Simulation summary

| crystal | space group | functional | result |
|---|---|---|---|
| NbZrSe4 | P2/m | DFT-HSE06 | theoretical E_gap 0.00 eV |
| Cd5HgSe3Te3 | P3m1 | DFT-r2SCAN | conduction-band effective mass 0.06 m0 |